DFT results

According to r2SCAN+D3(BJ), a free-standing 2D crystal of LaFI2 (180°-twisted bilayer, I-on-La stacking) has a binding energy of the two layers of 0.196 J/m².
According to DFT-LDA, a free-standing 2D crystal of ordered In0.5Ga0.5Se (180°-twisted bilayer, Se-on-Se stacking) has a binding energy of the two layers of 0.072 J/m².
According to r2SCAN+D3(BJ), a free-standing 2D crystal of Te2As2S (bilayer, 0° twist, Te atop Te) has a binding energy of the two layers of 0.231 J/m².
At the DFT-LDA level, a free-standing 2D crystal of HfSSe (180°-twisted bilayer, Se-on-S stacking) shows a binding energy of the two layers of 0.102 J/m².